Simulation summary

We ran r2SCAN on LaCeCu2Ge2 in P-3m1 and found that its imaginary part of the dielectric constant due to interband transitions at 3 eV is 12 and its imaginary part of the dielectric constant due to interband transitions at 5 eV is 10.
We ran r2SCAN on hexagonal Ni₃Ta₂Zn in #194 and found that its ⟨q_Bader⟩(Ta) is 0.92 e, its ⟨q_Bader⟩(Ni) is -0.56 e and its ⟨q_Bader⟩(Zn) is -0.16 e.
When rhombohedral AlInSe₆Zn₃ in #146 is calculated with r²SCAN+rVV10, the elastic stiffness C11 is 78.7 GPa, the elastic stiffness C12 is 34.3 GPa, the elastic stiffness C13 is 24.3 GPa, the elastic stiffness C33 is 104 GPa, the elastic stiffness C44 is 21.7 GPa and the elastic stiffness C14 is 0.0 GPa.
We ran r2SCAN on trigonal Cu₂PdPt₃ in #164 and found that its ρλ product along the least favorable axis is 16.7 ×10⁻¹⁶ Ω m² and its current spin polarization is 0.0 %.
When HfPt6Sb in P4/mmm is calculated with r2SCAN, the modulus of rigidity is 60.2 GPa, the Young's modulus is 166 GPa, the negative ratio of transverse to axial strain is 0.37, the mass per unit volume is 18.6 g/cm^3, the bulk modulus B is 220 GPa and the universal anisotropy index A^U is 0.15.
When monoclinic Au₂Ba₂Pt in #12 is calculated with r2SCAN, the average Bader volume per Ba atom is 27.7 Å³, the average Bader volume per Pt atom is 29.7 Å³ and the average Bader volume per Au atom is 32.2 Å³.
When monoclinic LaNp₄O₁₂ in #12 is calculated with r2SCAN, the average volume per atom is 17.2 Å³/atom.
When monoclinic ClO₈Pb₂Se₂V in #4 is calculated with r²SCAN shifted to the HSE06 gap, the calculated onset energy in excess of the band gap E_g is 0.58 eV, the absorption threshold for vertical transitions at α = 10 μm⁻¹ is 3.82 eV, the α_direct at λ = 589 nm is 0.00 per μm and the ideal solar conversion efficiency of a 0.5 micron thick PV cell without phonon-assisted absorption is 5.7 %.